First-principles data

Within HSE12s, the (101) surface plane of V4Ru4Ir5 (I4/m) (10.5 Å film) (remark: doubtful: it includes the strain energy of another functional's geometry) is found to have a surface energy σ of 3.27 J/m^2.
The (10-10) surface of Mg4Pt2PdAu (R-3m) (6.5 Å film) was studied in HSE06 (remark: doubtful: it includes the strain energy of another functional's geometry), where its surface energy σ equals 1.28 J/m^2.
AgAlS2O8 (C2/m) was studied in r²SCAN (remark: doubtful), where its directionally averaged hole effective mass (harmonic mean) equals 3.804 m₀.
A neutral W-on-Mo antisite (WMo) in WMoCrC3 (P3m1) (24-atom cell, from the pure elements) was studied in r²SCAN, where its energy of formation equals -0.03 eV.
Within r2SCAN+D3(BJ)-ATM, the (111) surface plane of Nb2Ru6B (Fm-3m) (9.1 Å film) is found to have a surface energy σ of 3.09 J/m^2.
Mg2CoBr6 (P-31m) was studied in rev-vdW-DF2 (remark: doubtful: the gap is so narrow that the bands may be inverted), where its directionally averaged hole effective mass (harmonic mean) equals 3.247 m₀.
Within r²SCAN, an In-for-Hg substitution (InHg) (site 1 of 3) in Cd3Hg3S5Se (P1) (1 in 9) is found to have a length of lattice vector a of 4.223 Å, a b-axis lattice constant of 8.437 Å, a c-axis lattice parameter of 9.405 Å, a mean dopant–neighbour distance over the 4 closest atoms of 2.500 Å and a volume change per atom of 0.861 %.
A Sc-for-Ti substitution (ScTi) in ZrTi4 (C2/m) (1 in 24) was studied in PET-OMat-S (machine-learned potential), where its substitutional energy equals 0.19 eV.
The (10-11) surface plane of Ta2W3Mo2 (R-3m) (11.4 Å film) was studied in MS1, where its work function equals 3.82 eV.
Ge2Bi2Se5 (P-3m1) was studied in rev-vdW-DF2, where its heat of formation equals -0.32 eV/atom.
Within r²SCAN, an Ag-for-Au substitution (AgAu) (next to 12 Au) in RhAu7 (Fm-3m) (1 in 28) is found to have a substitutional energy of -0.33 eV.
Within PBEsol, Sc2Co3Si (P6_3/mmc) is found to have a heat of formation of -0.67 eV/atom.
A Mo-for-Ge substitution (MoGe) in half-Heusler TiPtGe (25% Mo) was studied in PBEsol+DMFT, where its maximum dynamically screened moment of a d shell in the paramagnetic state equals 0.852 μB and its maximum instantaneous local moment of a d shell equals 2.029 μB.
A Zn-for-Co substitution (ZnCo) (next to 4 Co and 8 Ni) in Co3Ni4 (I4/mmm) (6.67% Zn) was studied in r2SCAN+rVV10, where its density of states within about 0.4 eV of the Fermi energy equals 0.944 states/eV per atom, its DOS spin polarization near EF equals -70.00 %, its net spin magnetic moment per cell equals 39.84 μB and its maximum spin magnetic moment on a single atom equals 1.992 μB.
Within r2SCAN+rVV10, a neutral O vacancy (site 3 of 8) in Ti3SiO8 (Cm) (36-atom cell, from the pure elements) (remark: doubtful: it includes the strain energy of another functional's geometry) is found to have an energy of formation of 6.19 eV.
An As-for-Si substitution (AsSi) in ZrCoSi (P4/nmm) (1 in 8) was studied in PET-OMat-S (machine-learned potential), where its substitutional energy equals 0.02 eV.
The (100) surface plane of Pt5Ag6 (C2/m) (9.1 Å film) was studied in r²SCAN, where its surface energy σ equals 1.66 J/m^2.
Within optB86b-vdW, the (10-10) surface of In2GaN3 (P-3m1) (11.0 Å film) (remark: doubtful: it includes the strain energy of another functional's geometry) is found to have a surface energy σ of 2.03 J/m^2.
A two-dimensional (2D) nanosheet of Al2Si2P3Br3 (P31m) (4 layers) was studied in sX-LDA, where its calculated minimum direct band gap equals 2.403 eV.
RuPt9Pd2 (P4/mmm) was studied in HSE06, where its density of states within about 0.4 eV of the Fermi energy equals 1.065 states/eV per atom.
Ca4InSnGe4 (P4/m) was studied in BEEF-vdW, where its heat of formation equals -0.52 eV/atom.
Within HSE06, Cd2SnSeS3 (P1) is found to have a mean nearest-neighbour (NN) distance of sulfur for a coordination number of 3 of 2.510 Å.
Within PBEsol, a vanadium-for-Si substitution (site 1 of 3) in GeSi5C5Sn (P3) (1 in 15) is found to have a net spin magnetic moment per cell of 1 μB and a maximum spin magnetic moment on a single atom of 0.759 μB.
A neutral P vacancy (VP) in Sr2CuP2O8 (C2/m) (26-atom cell, from the pure elements) was studied in r2SCAN+D3(BJ) (remark: not the ground state; doubtful: it includes the strain energy of another functional's geometry), where its energy of formation equals 12.56 eV.
Within HSE12s, Cd3ZnSn2O8 (Imm2) is found to have a calculated width of the largest electronic gap close to EF of 2.367 eV and a calculated energy separation between the highest filled and lowest empty states of 2.367 eV.
Within PBEsol, the (110) surface plane of Mg3VRh4 (P4/mmm) (10.8 Å film) is found to have a surface energy σ of 1.85 J/m^2.
Within HLE17, the (110) surface of CrNi4 (I4/m) (3.9 Å film) is found to have a density of states within about 0.2 eV of the Fermi energy of 1.596 states/eV per atom.
Within r²SCAN, a Cd-for-Ag substitution (CdAg) (site 3 of 3) in AgCu (R-3m) (20% Cd) is found to have a density of states within about 0.4 eV of the Fermi energy of 0.275 states/eV per atom.
Ba2IrAu (R3m) was studied in PBEsol, where its calculated energy band gap equals 0.00 eV.
Within GW (G0W0 from PBEsol), a (100) slab of MgBiS2Br (about 13 Å thick (on the ordered crystal's own axes), with La for the outermost Bi) is found to have a calculated minimum direct band gap of 3.147 eV.
Within r²SCAN, a neutral La vacancy (VLa) in La2ScRh4P3 (P-4m2) (30-atom cell) is found to have an average displacement of first-nearest-neighbor atoms away from the defect site of -0.028 Å and a largest atomic shift in the host crystal of 0.206 Å.
A Bi-for-Sn substitution (BiSn) (5-fold site) in PbSnSSe (Cm) (1 in 6) was studied in r²SCAN, where its calculated width of the largest electronic gap close to EF equals 0.826 eV and its calculated energy separation between the highest filled and lowest empty states equals 0.000 eV.